Formula & Space group & Functional & Remark & Result \\
\hline
Na2CdF4 & Pbam & r2SCAN+rVV10 & - & heat of formation -2.76 eV per atom \\
Hg2ZnTe3 & Imm2 & r2SCAN+rVV10 & - & bulk modulus 46 GPa \\
Ta5Au & Cmmm & PBEsol & - & bulk modulus 215 GPa \\
AuTb₆Sb₅ & #12 & r2SCAN & 4f levels left out & computed energy band gap 0.00 eV \\